crystal, space group, system, method, result
Cu15 O16 Sr8 Tl1, No. 12, -, HSE06, ΔEf -1.41 eV per atom
Cu2CdSiSe4, Pmn21, interstitial Fe, "the study of a defect (r²SCAN, against HSE06's band edges)", E_f(defect) at EF = (EV + EC)/2 for the most favorable chemical potentials 2.22 eV; interstitial formation energy at mid-gap (elemental reference) 1.96 eV
Cd1 La1 O1 P1, No. 129, -, HSE06, calculated bandgap energy 2.19 eV
Ba24 C1 O72 Pt3 Ti20, No. 156, -, r2SCAN, net magnetic moment μ 0.00 μB/atom
Zr4SiAs, P4/mcc, (101) surface, r2SCAN, WF 3.30 eV
NiPd4Al, Cmmm, -, r2SCAN, maximum local magnetic moment 0.89 Bohr magnetons; saturation magnetization 0.00 T; magnitude of the spin polarization at the Fermi level 0.00 %; energetic preference for ferromagnetism over the lowest-lying alternative ordering -11 meV per magnetic atom
LiNiIrF6, P42nm, -, r²SCAN+U, ΔEf -2.19 eV per atom
InSbSe, Pbam, -, r²SCANh, ΔEf -0.50 eV per atom